1. Ru(0001) with a quarter monolayer of atomic oxygen adsorbed at hcp hollows in a (2×2) arrangement, surface Ru atom (bonded to O and 9 Ru, and to Pt of the adsorbate; 1.1 Å below the adsorbate-free surface's top heavy atom; one of 2 alike) beside the adsorbed product of the step Pt(MeCp)Me3 → Pt(MeCp)Me2* + Me*, surface coverage 0.99 nm⁻²: r²SCAN ΔSCF on r²SCAN+rVV10 geometries (remark: its lab check passed, but had no case like this; the product may have lower forms) core-level Ru 3d5/2 binding energy (from the Fermi level, calibrated to one measured line) 280.20 eV, core-level Ru 3d5/2 binding-energy shift (relative to the substrate's own line) 0.20 eV, initial-state part of the Ru 3d5/2 shift (relative to the substrate's own line) 0.23 eV, final-state (screening) part of the Ru 3d5/2 shift (relative to the substrate's own line) -0.03 eV